Task: estimate the r²SCAN+rVV10 shifted to the HSE06 gap result for Ba2Te3 in P-1, #2.
Answer: index of refraction at 589 nm along a principal axis tilted 39° from a 2.52, refractive index (589 nm, 36° from c) 2.57 and index of refraction at 48° to the b-axis for a wavelength of 589 nm 7.02

Q: What does r²SCAN+U give for Ba2SrFeO6 in Fm-3m, #225?
A: The first-neighbor distance r(Fe–O) is 1.84 angstrom, the first-neighbor distance r(Sr–O) is 2.37 angstrom and the first-neighbor distance r(Ba–O) is 2.99 angstrom.

Task: estimate the DFT (r2SCAN) result for Ni4In2N in I4/mmm, #139.
Answer: worst-axis resistivity scaling figure of merit ρ_0 × λ 26.2 ×10⁻¹⁶ Ω m² and charge-current spin polarization P_j 2 %

Q: What does DFT (r2SCAN) give for CaVTeO6 in P-31c, #163?
A: The B/G ratio is 2.26, the longitudinal sound velocity v_L is 6.21 km/s, the transverse elastic wave velocity v_t is 3.27 km/s, the mean sound speed is 3.66 km/s, the Debye temp. is 467 K and the minimum lattice thermal conductivity is 1.3 W m⁻¹ K⁻¹.

Task: estimate the DFT (r2SCAN) result for Ti2Au8Zn in C2/m, #12.
Answer: L* value 77, a* (CIELAB colour) 1, b* -3 and chroma (C*_ab) 3

Task: estimate the DFT (r2SCAN) result for RbCoNp2S4 in Cmcm, #63.
Answer: Rb 4p electron count per atom (filled states) 6.0, rubidium 4p band centre (filled states only, Fermi level at zero) -11.84 eV, Co 3d electron count per atom (filled states) 7.7, cobalt 3d band centre (filled states only, Fermi level at zero) -2.28 eV, Np 6d electron count per atom (filled states) 2.1 and Np 5f electron count per atom (filled states) 4.2

Q: What does DFT (r2SCAN) give for InGa6Al in P4/mmm?
A: The interband contribution to ε_2 at 3 eV is 5.0 and the interband contribution to ε_2 at 5 eV is 1.1.

Task: estimate the r²SCAN+rVV10 result for aluminium sulphide (Al2S3) in Cmc2_1, #36.
Answer: electron effective mass 0.58 m0

Q: What does DFT (r2SCAN) give for Mg8RhPd2 in Immm, #71?
A: The ratio of absorption cross-section to particle volume for a small sphere suspended in water at wavelengths of 400 to 700 nm is 22 μm²/μm³ and the ratio of absorption cross-section to particle volume for a small sphere suspended in water at wavelengths of 700 to 1350 nm is 3.8 μm²/μm³.

Q: What does DFT (r2SCAN) give for Sr2Mg3Pt2 in C2/m, #12?
A: The first-neighbor distance r(Mg–Pt) is 2.74 angstrom and the first-neighbor distance r(Sr–Pt) is 3.19 angstrom.

Q: What does DFT (r2SCAN) give for AgGa14Al in P4/mmm?
A: The real part of the dielectric function at 633 nm is -59 and the ε_2 at 633 nm is 20.

Q: What does DFT (r2SCAN) give for Ca2Ag4Ga3Sn in P-4m2?
A: The DOS at E_F with SOC is 0.43 per eV per atom.

Task: estimate the DFT (r2SCAN) result for Mg2ZrPt9 in P4/mmm.
Answer: mean atomic volume 15.5 Å³ per atom

Q: What does DFT (r2SCAN) give for MgV4Rh5 in P4/mmm, #123?
A: The EFG V_zz (Mg) is -0.25 ×10²¹ V/m², the magnesium electric field gradient (EFG) asymmetry parameter is 0.00, the modulus of the magnesium nuclear quadrupole coupling e²Qq/h is 1.18 MHz and the Mg NQR frequency ν_NQR (highest line) is 0.354 MHz.

Q: What does DFT (r2SCAN) give for BaCaLa2In4 in R-3m?
A: The Ba 5p electron count per atom (filled states) is 5.9, the barium 5p band centre (filled states only, Fermi level at zero) is -13.64 eV, the La 5d electron count per atom (filled states) is 2.2, the lanthanum 5d band centre (filled states only, Fermi level at zero) is -1.90 eV, the La 4f electron count per atom (filled states) is 0.2 and the lanthanum 4f band centre (filled states only, Fermi level at zero) is -0.80 eV.

Task: estimate the r²SCAN+U shifted to the HSE06 gap result for Tl2U3SbO12 in C2/m, #12.
Answer: index of refraction at 589 nm along a principal axis tilted 12° from a 2.04, refractive index (589 nm, 21° from c) 2.07 and refractive index n along [010] at λ = 589 nm 2.07